- intermediate in the aqueous cleavage of the Al-P bond of Al(OH)2(H2O)-PH2 (a cluster model of AlP) by acid hydrolysis with H3O⁺, 3 further explicit waters, etchant at 1 mol/L, hydrolysis; at this point: with the bond whole and no new group other than water on the metal: B3LYP-D4/C-PCM Al–P_LG distance (LG: leaving group) 2.731 angstrom
- gas-phase reaction Al(CH3CH(CH3)O)(CH3)2 + PH3 → Al(CH3CH(CH3)O)(CH3)(PH2) + CH4: ωB97X-D3(BJ) Al-P bond length in the first product (bond formed by the reaction) 2.32 angstrom, Mayer bond order of the new Al-P bond in the first product 1.07, first product's Hirshfeld charge on aluminum 0.54 e, H–C internuclear separation for the new bond in the second-listed product 1.10 angstrom, MBO of the newly formed H–C bond in product 2 1.00